formula; system; functional; remark; ⁷¹Ga quadrupolar coupling constant C_Q [MHz]; quadrupolar asymmetry
amorphous InGaZnO4 generated with a cooling rate of 270 K/ps; Ga atom (bonded to 4 O at 1.80 to 1.91 Å), pristine structure from quench run 4; r2SCAN meta-GGA; "such values missed their lab check; a learned potential made the glass"; 21.4; 0.60